Simulation summary

At the GW (G₀W₀@PBE) level, rock-salt LiCl (Fm-3m) (under biaxial strain of +1.6% in the (110) plane) shows a computed smallest valence-to-conduction band gap at the same k-point of 8.972 eV. As measured, unstrained LiCl (NaCl structure, Fm-3m) has a band gap of 9.4 eV.
According to PBE+D3(BJ), Sn2SSe3 (P2/m) (+3.6% biaxial strain in the (001) plane, other dimensions held) (remark: doubtful) has a computed smallest valence-to-conduction band gap at the same k-point of 0.369 eV.
According to PBEsol, Pb2HfZrO6 (Fm-3m) has a computed smallest valence-to-conduction band gap at the same k-point of 2.369 eV.
At the PBE level, a sheet of Pt3ZnSe4 shows a computed smallest valence-to-conduction band gap at the same k-point of 0.279 eV.
At the HSE06@PBE level, Li3N (P6/mmm) (+1% uniaxial strain along [0001], other dimensions held) shows a computed smallest valence-to-conduction band gap at the same k-point of 2.232 eV.
According to PBEsol, Pb2MgMoO6 (I4/m) has a computed smallest valence-to-conduction band gap at the same k-point of 1.972 eV.
At the GFN1-xTB (tight binding) level, an atomically thin sheet of Ti2MoS4Se2 (remark: doubtful: the gap is so narrow that the bands may be crossed or inverted) shows a computed smallest valence-to-conduction band gap at the same k-point of 0.092 eV.
According to HSE06, sulvanite-type Cu3TaTe4 has a computed smallest valence-to-conduction band gap at the same k-point of 2.314 eV.
At the HSE06 level, CsSr2AsCl2 (P-6m2) shows a computed smallest valence-to-conduction band gap at the same k-point of 1.116 eV.
According to HSE06, Li6SnWS8 (P-42m) (remark: doubtful: the step to a band edge, which was taken from another method's bands, may not hold here) has a computed smallest valence-to-conduction band gap at the same k-point of 0.814 eV.
At the HSE06 level, TiSiC2 (P63mc) (-2% biaxial strain in the (0001) plane) shows a computed smallest valence-to-conduction band gap at the same k-point of 1.583 eV.
At the PBE0 level, TiSi3O8 (P-4) shows a computed smallest valence-to-conduction band gap at the same k-point of 6.924 eV.